Calculated properties

According to r2SCAN, Ca2NiGa3 (Cm, No. 8) has a σ_abs/V for a small spherical nanoparticle in water at λ = 400–700 nm of 17 μm²/μm³ and a σ_abs/V for a small spherical nanoparticle in water at λ = 700–1350 nm of 5.9 μm²/μm³.

According to r2SCAN, SrMg2Cd4 (I4/mmm, No. 139) has a σ_abs/V for a small spherical nanoparticle in water at λ = 400–700 nm of 12 μm²/μm³ and a σ_abs/V for a small spherical nanoparticle in water at λ = 700–1350 nm of 2.9 μm²/μm³.

At the r2SCAN level, Zr6SiBi2 (P-62m, No. 189) shows a σ_abs/V for a small spherical nanoparticle in water at λ = 400–700 nm of 15 μm²/μm³ and a σ_abs/V for a small spherical nanoparticle in water at λ = 700–1350 nm of 3.6 μm²/μm³.

At the r2SCAN level, ZnIn4Ga5 (C2, No. 5) shows a σ_abs/V for a small spherical nanoparticle in water at λ = 400–700 nm of 4.3 μm²/μm³ and a σ_abs/V for a small spherical nanoparticle in water at λ = 700–1350 nm of 1.1 μm²/μm³.

According to r2SCAN, Y3ScSn2C (Immm, No. 71) has a σ_abs/V for a small spherical nanoparticle in water at λ = 400–700 nm of 17 μm²/μm³ and a σ_abs/V for a small spherical nanoparticle in water at λ = 700–1350 nm of 4.3 μm²/μm³.

At the r2SCAN level, SrAu4Sb (F-43m, No. 216) shows a σ_abs/V for a small spherical nanoparticle in water at λ = 400–700 nm of 13 μm²/μm³ and a σ_abs/V for a small spherical nanoparticle in water at λ = 700–1350 nm of 3.6 μm²/μm³.

According to r2SCAN, ScIr4B (P6/mmm, No. 191) has a σ_abs/V for a small spherical nanoparticle in water at λ = 400–700 nm of 12 μm²/μm³ and a σ_abs/V for a small spherical nanoparticle in water at λ = 700–1350 nm of 3.1 μm²/μm³.

At the r2SCAN level, Hf2SiAs3 (P-4m2, No. 115) shows a σ_abs/V for a small spherical nanoparticle in water at λ = 400–700 nm of 10 μm²/μm³ and a σ_abs/V for a small spherical nanoparticle in water at λ = 700–1350 nm of 5.6 μm²/μm³.

According to r2SCAN, V3FeRu2 (P4/mmm) has a σ_abs/V for a small spherical nanoparticle in water at λ = 400–700 nm of 7.2 μm²/μm³ and a σ_abs/V for a small spherical nanoparticle in water at λ = 700–1350 nm of 4.1 μm²/μm³.

According to r2SCAN, Hf6Ga2Al (P-62m, No. 189) has a σ_abs/V for a small spherical nanoparticle in water at λ = 400–700 nm of 18 μm²/μm³ and a σ_abs/V for a small spherical nanoparticle in water at λ = 700–1350 nm of 5.8 μm²/μm³.

According to r2SCAN, La3RuAl (P-1, No. 2) has a σ_abs/V for a small spherical nanoparticle in water at λ = 400–700 nm of 15 μm²/μm³ and a σ_abs/V for a small spherical nanoparticle in water at λ = 700–1350 nm of 4.7 μm²/μm³.

According to r2SCAN, CaScPt2 (P4/mmm) has a σ_abs/V for a small spherical nanoparticle in water at λ = 400–700 nm of 35 μm²/μm³ and a σ_abs/V for a small spherical nanoparticle in water at λ = 700–1350 nm of 4.5 μm²/μm³.

According to r2SCAN, CaZr4N5 (Immm, No. 71) has a σ_abs/V for a small spherical nanoparticle in water at λ = 400–700 nm of 43 μm²/μm³ and a σ_abs/V for a small spherical nanoparticle in water at λ = 700–1350 nm of 3.8 μm²/μm³.

According to r2SCAN, Y3Ru2Sn7 (Cmmm) has a σ_abs/V for a small spherical nanoparticle in water at λ = 400–700 nm of 14 μm²/μm³ and a σ_abs/V for a small spherical nanoparticle in water at λ = 700–1350 nm of 6.1 μm²/μm³.

At the r2SCAN level, Ni6Cu5Ge (Immm, No. 71) shows a σ_abs/V for a small spherical nanoparticle in water at λ = 400–700 nm of 19 μm²/μm³ and a σ_abs/V for a small spherical nanoparticle in water at λ = 700–1350 nm of 4.4 μm²/μm³.

According to r2SCAN, rock-salt TiC (Fm-3m) has a σ_abs/V for a small spherical nanoparticle in water at λ = 400–700 nm of 12 μm²/μm³ and a σ_abs/V for a small spherical nanoparticle in water at λ = 700–1350 nm of 5.7 μm²/μm³.